Calculated properties

GGA-PBE run on ordered Mg0.5Zn0.5O (11-20) (space group R-3m, #166), 9.1 Å thick layer finished: surface energy per unit area = 1.7 J m-2
r²SCAN run on 4H-zinc(II) sulfide (11-20), 9.5 Å thick layer (remark: doubtful: it includes the strain energy of another functional's geometry) finished: surface energy per unit area = 0.5 J m-2
PET-OMat-S (machine-learned potential) run on L12 MnPt3 (111) (space group Pm-3m, #221), 8.9 Å thick layer finished: surface energy per unit area = 1.6 J m-2
GGA-PBE run on ordered In0.5Al0.5N (11-20) (space group P3m1, #156), 8.3 Å thick layer (remark: doubtful: it includes the strain energy of another functional's geometry) finished: surface energy per unit area = 1.3 J m-2
LDA run on ordered Zr0.5Ti0.5S (110) (space group P4mm, #99), 9.8 Å thick layer (remark: doubtful: it includes the strain energy of another functional's geometry) finished: surface energy per unit area = 0.8 J m-2
LDA run on cubic rubidium hexabromostannate(IV), (111) surface plane, 19.1 Å thick layer (remark: doubtful: it includes the strain energy of another functional's geometry) finished: surface energy per unit area = 0.1 J m-2
EAM (force field) run on Mo2 Ta1 Ti1 (010) (space group Imm2, #44), 8.9 Å thick layer finished: surface energy per unit area = 1.9 J m-2
PET-OMAD-S (machine-learned potential) run on Al2 As5 Ga2 In1 (100) (space group I-4m2, #119), 6.1 Å thick layer finished: surface energy per unit area = 0.7 J m-2